Simulation summary

formula; space group; case; theory; remark; result
tetragonal ruthenium palladium silicide (Ru4PdSi5); P4/mmm; -; PET-MAD-S 1.6 (machine-learned potential); -; "elastic stiffness c44 76.26 GPa; Voigt-Reuss-Hill Poisson ratio ν_VRH 0.328; polycrystalline P-wave velocity 6.097 km s⁻¹; polycrystalline shear wave velocity 3.087 km s⁻¹; Debye temperature from elastic wave velocities 441.5 K"
D022 Al3Nb; I4/mmm; -; SCAN+rVV10; -; density of electronic states g(E) within roughly 0.2 eV on either side of the Fermi level 0.143 states/eV per atom
CaBiS2Br; C2/m; +2% biaxial strain in the (010) plane; GW (G0W0@PBE); -; computed smallest direct gap 3.278 eV
BaSrBeAs2; Cmc21; -; HSE06; -; computed smallest direct gap 0.947 eV
rhombohedral intermetallic IrCu5; R32; -; r2SCAN+SOC; -; computed energy gap 0.00 eV
cubic intermetallic HfPd2Sn; Fm-3m; on the lattice of LiPd2Sn; PBEsol; without LO-TO splitting; maximum zone-center phonon frequency (no LO-TO splitting) 193 cm^-1
tetragonal intermetallic HfCoGa5; P4/mmm; -; r2SCAN; -; density of electronic states g(E) within roughly 0.2 eV on either side of the Fermi level 0.327 states/eV per atom
tetragonal intermetallic Mg2NbAg3; P4/mmm; on the lattice of Mg2NbPd3; BEEF-vdW; -; density of electronic states g(E) within roughly 0.2 eV on either side of the Fermi level 0.460 states/eV per atom
cubic manganese iridium cobalt germanide (MnIrCoGe); F-43m; -; LDA; -; Debye temperature from elastic wave velocities 353.8 K
monoclinic CdCu2SSeSnTe2; Cm; -; PBEsol; -; ΔHf -0.25 eV atom⁻¹
tetragonal CuHgLiS4Si; I-4; -; PBEsol; without LO-TO splitting; maximum zone-center phonon frequency (no LO-TO splitting) 511 cm^-1
RbKAlF5; Pmmm; -; r2SCAN; -; ΔHf -3.52 eV atom⁻¹
orthorhombic AlB4P4Sb; Imm2; -; HSE06; doubtful; computed energy gap 0.43 eV
hexagonal InN2STi4; P-6m2; -; MS0; -; volume per atom 13.3 Å³ per atom
tetragonal strontium tungsten sulfide (SrWS4); I4_1/a; -; mBEEF; -; electron effective mass 0.93 m0
SnGeSeTe; P21/m; +2% uniaxial strain along [010], other dimensions held; r2SCAN+rVV10; -; "nearest-neighbor distance averaged over all atoms 2.699 Å; shortest Te nearest-neighbour distance 2.782 Å; largest Te–ligand distance in the first coordination shell 2.934 Å"